Relaxed structures from a DFT study of these cases:
- cleavage on the (210) plane of SrO (Fm-3m)
- the (210) surface of SrO (Fm-3m)

They can include metastable forms, forms that only their symmetry keeps from distorting, and reference structures, such as a clean host or a free molecule. Many lattices were held, and may come from another functional. Learned potentials proposed many of the starting structures, and made any amorphous part.

A slab (14 O and 14 Sr atoms), relaxed in r2SCAN with the first 8 atoms held:
28
Lattice="5.1593 0 0 2.5797 5.7683 0 0 0 27.5" pbc="T T F"
O 2.579 2.308 12.018
Sr 5.159 2.308 12.018
Sr 2.579 4.615 13.172
O 5.159 4.615 13.172
Sr 2.579 1.154 14.326
O 5.159 1.154 14.326
O 2.579 3.461 15.479
Sr 5.159 3.461 15.479
Sr 2.57 2.514 6.33
O 5.142 2.5 6.421
O 2.569 4.535 7.534
Sr 5.151 4.593 7.511
Sr 5.15 1.133 8.435
O 2.569 1.204 8.434
O 5.153 3.504 9.738
Sr 2.574 3.461 9.757
Sr 2.575 0.018 10.869
O 5.155 0.016 10.878
Sr 2.583 5.751 16.629
O 5.163 5.753 16.62
Sr 2.584 2.308 17.74
O 5.164 2.265 17.76
O 2.589 4.565 19.064
Sr 5.168 4.636 19.062
O 2.589 1.234 19.964
Sr 5.167 1.176 19.986
O 5.175 3.269 21.077
Sr 2.588 3.255 21.168

A slab (28 O and 28 Sr atoms), relaxed in r2SCAN with the first 16 atoms held:
56
Lattice="5.1593 0 0 0 11.5366 0 0 0 27.5" pbc="T T F"
Sr 0 2.307 12.018
O 2.58 2.307 12.018
O 0 8.076 12.018
Sr 2.58 8.076 12.018
O 0 4.615 13.172
Sr 2.58 4.615 13.172
Sr 0 10.383 13.172
O 2.58 10.383 13.172
O 0 1.154 14.326
Sr 2.58 1.154 14.326
Sr 0 6.922 14.326
O 2.58 6.922 14.326
Sr 0 3.461 15.479
O 2.58 3.461 15.479
O 0 9.229 15.479
Sr 2.58 9.229 15.479
Sr 2.58 2.507 6.322
Sr 0 8.276 6.322
O 0 2.492 6.408
O 2.58 8.26 6.408
O 2.58 4.527 7.526
Sr 0 4.587 7.503
O 0 10.295 7.526
Sr 2.58 10.355 7.503
Sr 0 1.127 8.429
O 2.58 1.199 8.427
Sr 2.58 6.896 8.429
O 0 6.968 8.427
O 0 3.499 9.731
O 2.58 9.267 9.731
Sr 2.58 3.457 9.754
Sr 0 9.226 9.754
O 0 0.014 10.873
Sr 2.58 0.016 10.865
Sr 0 5.785 10.865
O 2.58 5.782 10.873
O 0 5.754 16.625
Sr 2.58 5.752 16.633
Sr 0 11.52 16.633
O 2.58 11.523 16.625
Sr 2.58 2.311 17.744
Sr 0 8.079 17.744
O 0 2.269 17.767
O 2.58 8.037 17.767
Sr 0 4.641 19.069
O 2.58 4.569 19.071
O 0 10.337 19.071
Sr 2.58 10.409 19.069
Sr 0 1.182 19.995
O 2.58 1.241 19.971
Sr 2.58 6.95 19.995
O 0 7.009 19.971
O 0 3.276 21.09
O 2.58 9.045 21.09
Sr 2.58 3.261 21.176
Sr 0 9.029 21.176

A slab (28 O and 28 Sr atoms), relaxed in r2SCAN with the first 16 atoms held:
56
Lattice="5.1593 0 0 0 11.5366 0 0 0 29.8" pbc="T T F"
O 0.001 4.614 13.172
Sr 2.58 4.614 13.172
Sr 0.001 10.382 13.172
O 2.58 10.382 13.172
O 0.001 1.153 14.325
Sr 2.58 1.153 14.325
Sr 0.001 6.921 14.325
O 2.58 6.921 14.325
Sr 0.001 3.46 15.479
O 2.58 3.46 15.479
O 0.001 9.229 15.479
Sr 2.58 9.229 15.479
Sr 0.001 -0.001 16.633
O 2.58 -0.001 16.633
O 0.001 5.768 16.633
Sr 2.58 5.768 16.633
Sr 2.576 2.502 6.401
O 5.156 2.527 6.469
O 2.575 4.654 7.508
Sr 5.156 4.725 7.455
Sr 5.156 1.315 8.529
O 2.575 1.368 8.534
Sr 2.577 6.94 8.619
O 5.156 6.92 8.684
O 5.155 3.495 9.719
Sr 2.576 3.512 9.769
O 2.577 9.135 9.81
Sr 5.157 9.14 9.77
Sr 2.578 11.5 10.7
O 5.158 11.512 10.759
O 2.577 5.809 10.871
Sr 5.157 5.769 10.902
O 2.579 2.302 12.028
Sr 5.159 2.275 12.016
O 5.158 8.098 12.019
Sr 2.579 8.09 12.05
O 0.003 2.311 17.776
Sr 2.582 2.338 17.788
Sr 0.002 8.06 17.754
O 2.582 8.052 17.785
O 0.004 10.34 18.933
Sr 2.583 10.381 18.902
O 2.583 4.638 19.046
Sr 0.003 4.65 19.105
Sr 0.005 1.101 20.035
O 0.004 7.015 19.994
Sr 2.583 7.01 20.035
O 2.585 1.118 20.085
O 2.585 9.23 21.12
Sr 0.004 9.21 21.186
O 0.006 3.246 21.271
Sr 2.584 3.298 21.275
Sr 2.585 11.425 22.349
O 0.006 11.496 22.296
O 2.585 2.087 23.335
Sr 0.005 2.111 23.403
